substitutional In on an Hf site near the amorphous HfO2/amorphous In3GaZn2O8 interface, 5.6 Å deep in the a-HfO2 layer measured from interface 2, bonded to 6 O
functional: r2SCAN
remark: one site in one model; a metastable level in HSE06; involves a charge at which the stack's own anions bond to each other; the same calculation in HSE06 missed its lab check
transition level above valence band of amorphous In3GaZn2O8 (+1/0): 0.46 eV

N_O + H near the interface of amorphous Al2O3 on amorphous In3GaZn2O8, 2.4 angstroms inside the In3GaZn2O8 (amorphous) from interface 1
functional: r2SCAN
remark: one site in one model; a metastable level in HSE06; the glass itself may hold the carrier; the passivant doesn't stay bonded at the defect; includes a wider rearrangement of the stack; the same calculation in HSE06 missed its lab check
transition level above valence band of amorphous In3GaZn2O8 (+2/+1): 0.77 eV